First-principles data

Q: What does SevenNet-l3i5 (machine-learned potential) give for BaPbF4 (space group P4/mmm)?
A: The lowest zone-centre optic mode frequency (negative when imaginary) is 19.49 1/cm.

Task: estimate the SevenNet-l3i5 (machine-learned potential) result for NbPtAl2 (space group P4/mmm) (+1.5% uniaxial strain along [001], other dimensions held).
Answer: lowest zone-centre optic mode frequency (negative when imaginary) 94.33 1/cm

Q: What does PBEsol give for GeBiO2I (space group I4mm)?
A: The lowest zone-centre optic mode frequency (negative when imaginary) is -98.32 1/cm, the average ε_∞ is 8.158, the strong-absorption edge at α = 10 × 10⁴ cm⁻¹ is 2.599 eV, the optical reflectance for 589 nm light is 29.41 %, the 589 nm refractive index is 3.369 and the k (589 nm) is 0.001.

Q: What does PBEsol give for ordered Mo0.75W0.25O3 (space group P1) (+1.5% biaxial strain in the (001) plane)?
A: The lowest zone-centre optic mode frequency (negative when imaginary) is 36.53 1/cm.